Computed values

adsorbed CH on the (100) surface of rhodium, 1.16 nm² surface supercell by optB88-vdW//rev-vdW-DF2 -> mean formation energy per adsorbate (10.3 per nm², against CH4(g) and H2(g)) 0.81 eV, mean formation energy per adsorbate (12.0 per nm², against CH4(g) and H2(g)) 1.01 eV, mean formation energy per adsorbate (13.8 per nm², against CH4(g) and H2(g)) 1.20 eV
NH2-covered Al-terminated NiAl(100), 1.0 nm² surface supercell by r2SCAN+rVV10//rev-vdW-DF2 (remark: not checked against measurements; at best metastable in rev-vdW-DF2; a forced packing, past saturation) -> mean formation energy per adsorbate (14.1 per nm², against NH3(g) and H2(g)) -0.74 eV
adlayer of atomic F on Al-terminated D023-ZrAl3(110), 1.47 nm² surface supercell by rev-vdW-DF2 (remark: not checked against measurements; the surface itself rearranges; lies above a mixture of thinner and denser layers in rev-vdW-DF2) -> mean formation energy per adsorbate (8.2 per nm², against F2(g)) -4.39 eV, mean formation energy per adsorbate (10.2 per nm², against F2(g)) -4.41 eV, mean formation energy per adsorbate (12.2 per nm², against F2(g)) -4.46 eV
NH adlayer on the Al/Cu-terminated (101) surface of θ-CuAl2, 1.41 nm² surface supercell by optB88-vdW//rev-vdW-DF2 (remark: not checked against measurements) -> mean formation energy per adsorbate (0.7 per nm², against NH3(g) and H2(g)) -0.80 eV, mean formation energy per adsorbate (4.3 per nm², against NH3(g) and H2(g)) -1.04 eV, mean formation energy per adsorbate (6.4 per nm², against NH3(g) and H2(g)) -0.96 eV, mean formation energy per adsorbate (8.5 per nm², against NH3(g) and H2(g)) -0.90 eV